Simulation summary

ReVS3Te [P3m1] / DFT (r2SCAN) / net spin moment 0.2 μB/atom
MnCr2O4 [Fd-3m] / revTPSS / net spin moment 0.1 μB/atom; vs experiment: saturation moment per atom 0.171 μB (spinel, 4 K)
rhodochrosite (MnCO3), under uniaxial strain of -0.5% in the [11-20] direction / DFT-PBEsol / net spin moment 0.0 μB/atom
MnCuO2F2 [P21/c] / PBE+U / net spin moment 0.7 μB/atom
YMn6Sn6 [P6/mmm], +1.2% uniaxial strain along [0001] / DFT-PBE / net spin moment 1.0 μB/atom
Mn2CoFe [F-43m] / DFT-PBEsol / net spin moment 1.7 μB/atom
VMn2BiO7 [Cm], (001) plane strained biaxially by +2%, remaining dimensions unchanged / PBE+U / net spin moment 0.7 μB/atom
Mn2SbPSe6 [R3] / DFT (LDA) / net spin moment 0.8 μB/atom
CoW5 [Cmmm], P = 5 GPa / DFT (LDA) / net spin moment 0.2 μB/atom
Mn2FeTe3 [R32], -0.75% biaxial strain in the (0001) plane / DFT (LDA) / net spin moment 1.6 μB/atom
Fe2H3P3O9 [P63/m] / DFT-PBE (remark: not the ground state) / net spin moment 0.6 μB/atom
PtFe6Ge [P4/mmm] / revPBE / net spin moment 1.8 μB/atom